Calculated properties

Calculations on CuAgGa4As2Te4 (C222) (at 8 GPa) with r2SCAN meta-GGA yield a V/N of 24.0 Å³ per atom.
With PET-MAD-S 1.6 (machine-learned potential), we obtain for BeHg2Te2Se (Cm) a V/N of 29.1 Å³ per atom.
With r2SCAN meta-GGA, we obtain for Fe2Co5Ni (I4/mmm) (-3% uniaxial strain along [001]) a V/N of 11.0 Å³ per atom.
Calculations on Be1 C1 N2 (I-42d, #122) (-0.75% biaxial strain parallel to (001)) with HSE06 hybrid DFT yield a V/N of 9.4 Å³ per atom.
With MACE-MPA-0 (machine-learned potential), we obtain for BeZnSe2 (P1) a V/N of 20.5 Å³ per atom.
Calculations on Sc2Ni9Ga (P4/mmm) (+2.4% biaxial strain in the (001) plane) with HSE06 hybrid DFT (remark: doubtful: the cells may be in different spin or electronic states, so their differences needn't come from the stated change) yield a V/N of 12.4 Å³ per atom.
Calculations on Co2 Nb1 Ru2 Ti1 (Imm2, #44) with HSE12s yield a V/N of 13.6 Å³ per atom.
With DFT (PBEsol), we obtain for Pb3 Se1 Te2 (P-3m1, #164) a V/N of 31.7 Å³ per atom.